First-principles data

cubic boron nitride, Mg atom occupying a B lattice site, charge +1, spin 1, about C3v symmetry, nucleus: B with 4 N at 1.55 to 1.57 Å, 2.76 Å from the atom with the most spin, mean of 6 alike
functional: PBEsol on HSE06 geometries
remark: probably depends on the cell's size
isotropic ¹¹B hyperfine coupling a: -1.37 MHz
axial ¹¹B hyperfine coupling b (A∥ = a + 2b): 0.17 MHz
quadrupole coupling eQVzz/h of ¹¹B: -0.07 MHz
net spin on the atom (in its Voronoi cell): -0.001 electrons